crystal; case; functional; remark; result
bond cleavage in adsorbed SiCl3OC(CH3)(CHC(CH3)(O)) yielding the adsorbates SiCl2OC(CH3)(CHC(CH3)(O)) and Cl on the Si-terminated (011) facet of the MnP-type phase of RhSi (cell edges b < a < c); -; harmonic transition-state theory on r2SCAN+rVV10//rev-vdW-DF2; the same calculation in rev-vdW-DF2 missed its lab check on barriers; "lg(k_rev/s⁻¹) at 300 °C, site-normalised, unit coverages -7.9; log10 of the reaction probability per incident gas molecule at 300 °C 0.0"
bond scission of adsorbed SiBr3CH3 that gives SiBr3* and CH3* on the Si-terminated (10-12) surface of TaSi2; -; harmonic transition-state theory on RPBE//rev-vdW-DF2; "only an estimate, as no saddle converged; further bonds break past the saddle"; "lg(k_rev/s⁻¹) at 300 °C, site-normalised, unit coverages -5.6; log10 of the reaction probability per incident gas molecule at 300 °C -24.5"
CH2(a) → CH(a) + H(a) on the Ir(111) surface with a preadsorbed iodine density of 5.8 atoms/nm²; simulation cell of 1.03 nm² in the surface plane; harmonic transition-state theory on optB88-vdW//rev-vdW-DF2; "the same calculation in rev-vdW-DF2 missed its lab check on clean surfaces' barriers; the saddle is mainly another motion than the bond's breaking"; lg(k_rev/s⁻¹) at 300 °C, site-normalised, unit coverages 5.9
Zn(C2H5)2(a) + MoF6(a) → Zn(C2H5)2F(a) + MoF5(a) on a Mo(110) surface; -; harmonic transition-state theory on r2SCAN+rVV10//rev-vdW-DF2; "the same calculation in rev-vdW-DF2 missed its lab check on barriers; a bond is so stretched that an adsorbate may be little more than its pieces; the path may rise further; only an estimate, as no saddle converged; further bonds break past the saddle"; lg(k_rev/s⁻¹) at 300 °C, site-normalised, unit coverages -2.2
the reaction Ni(CH2CHCH2)* → Ni(CH2CHCH)* + H* on Al/Ni-terminated NiAl(110) precovered with 6.4 Al(CH3) per nm²; 0.94 nm² cell; harmonic transition-state theory on optB88-vdW//rev-vdW-DF2; "the same calculation in rev-vdW-DF2 missed its lab check on clean surfaces' barriers; the layer rearranges into a higher form than its reference, and a lower one may exist; an adsorbed state may be short-lived"; lg(k_rev/s⁻¹) at 300 °C, site-normalised, unit coverages 12.0
CH2CH2I(ads) → C2H4(ads) + I(ads) on the Co(0001) surface; -; harmonic transition-state theory on optB88-vdW//rev-vdW-DF2; "the same calculation in rev-vdW-DF2 missed its lab check on barriers; no saddle, as the path falls straight to the products; a reactant or product has no intact minimum"; lg(k_rev/s⁻¹) at 300 °C, site-normalised, unit coverages -4.4
I atom transfer from adsorbed SiI4 to the Si-terminated (112) surface of tetragonal MoSi2, leaving SiI3*; -; harmonic transition-state theory on RPBE//rev-vdW-DF2; the saddle is mainly another motion than the bond's breaking; "lg(k_rev/s⁻¹) at 300 °C, site-normalised, unit coverages 2.0; log10 of the reaction probability per incident gas molecule at 300 °C -3.4"
CH3CH(CH3)CH3(ads) → CH3C(CH3)CH3(ads) + H(ads) on the Ru(10-11) surface; -; harmonic transition-state theory on RPBE//rev-vdW-DF2; -; "lg(k_rev/s⁻¹) at 300 °C, site-normalised, unit coverages 8.2; log10 of the reaction probability per incident gas molecule at 300 °C -13.2"
reaction SiH2I2* → SiHI2* + H* on Si-terminated CoSi2(111) precovered with 4.0 (Cp) per nm²; simulation cell of 1.49 nm² in the surface plane; harmonic transition-state theory on rev-vdW-DF2; "this method missed its lab check on clean surfaces' barriers; the layer rearranges into a higher form than its reference, and a lower one may exist"; lg(k_rev/s⁻¹) at 300 °C, site-normalised, unit coverages 9.6
transfer of one chlorine atom from SiH2Cl2* to the surface, leaving SiH2Cl*, on Co/Si-terminated CoSi(100) at an initial coverage of 20.5 Co* per nm²; simulation cell of 1.17 nm² in the surface plane; harmonic transition-state theory on optB88-vdW//rev-vdW-DF2; "the same calculation in rev-vdW-DF2 missed its lab check on clean surfaces' barriers; an adsorbed state may be short-lived; the saddle is mainly another motion than the bond's breaking; further bonds break past the saddle"; lg(k_rev/s⁻¹) at 300 °C, site-normalised, unit coverages -7.3
the reaction Al(C2H5)2* + TaBr5* → Al(C2H5)2Br* + TaBr4* on Al-terminated Al3Ta(110); -; harmonic transition-state theory on RPBE//rev-vdW-DF2; -; lg(k_rev/s⁻¹) at 300 °C, site-normalised, unit coverages -1.6
reaction Al(C2H5)3* + Ti(N(CH3)2)2Cl2* → Al(C2H5)3Cl* + Ti(N(CH3)2)2Cl* on Al-terminated Al3Ti(110); -; harmonic transition-state theory on optB88-vdW//rev-vdW-DF2; "the same calculation in rev-vdW-DF2 missed its lab check on barriers; the program warned about an electronic state; close to its periodic image, so may depend on the cell's size; a lower path, on which other bonds change too, may exist; a reactant or product has no intact minimum"; lg(k_rev/s⁻¹) at 300 °C, site-normalised, unit coverages 1.0